Calculated properties

Calculations on GeSc2S4 (#67) with DFT-r2SCAN yield a directionally averaged hole effective mass (harmonic mean) of 0.261 m_0.
With DFT-r2SCAN, we obtain for Mg6TiO8 (#225) a directionally averaged hole effective mass (harmonic mean) of 2.016 m_0.
With DFT-PBEsol, we obtain for Ga3AlN4 (Cm) a directionally averaged hole effective mass (harmonic mean) of 0.493 m_0.
Calculations on RuN3O3I (#186) (on the lattice of RuN3O3Br) with HSE06+D3 (remark: doubtful) yield a directionally averaged hole effective mass (harmonic mean) of 2.765 m_0.
With r2SCAN+rVV10, we obtain for C8H6N2O2S4 (#2) (at 3 GPa) a directionally averaged hole effective mass (harmonic mean) of 0.490 m_0.
Calculations on RbTe (#189) (at 1 GPa) with GLLB-SC yield a directionally averaged hole effective mass (harmonic mean) of 1.436 m_0.
Calculations on ordered CaS0.8Se0.2 (#12) (+1.5% shear strain between [001] and [010]) with DFT-r2SCAN yield a directionally averaged hole effective mass (harmonic mean) of 0.558 m_0, an E(ε) − E(0) of 0.798 meV/atom and a shear component of the stress tensor of 0.720 GPa.
Calculations on AgSc4AlSe8 (#111) (+1.2% uniaxial strain along [100]) with DFT-PBEsol yield a directionally averaged hole effective mass (harmonic mean) of 1.007 m_0, an E(ε) − E(0) of 0.160 meV/atom and a σ (uniaxial, tension positive) of 0.175 GPa.
Calculations on 1T-PtS2 (+6.75% shear strain between [11-20] and [0001]) with optB86b-vdW (remark: doubtful) yield a directionally averaged hole effective mass (harmonic mean) of 0.500 m_0.
With DFT-PBEsol, we obtain for MgV2O5 (#63) (remark: doubtful) a directionally averaged hole effective mass (harmonic mean) of 4.774 m_0.
With DFT-PBEsol, we obtain for 2H β-CuCNS (-3% uniaxial strain along [11-20]) a directionally averaged hole effective mass (harmonic mean) of 0.772 m_0, an E(ε) − E(0) of 1.874 meV/atom and a σ (uniaxial, tension positive) of -1.133 GPa.
With DFT-PBEsol, we obtain for BaGeTeO6 (#188) a directionally averaged hole effective mass (harmonic mean) of 1.683 m_0.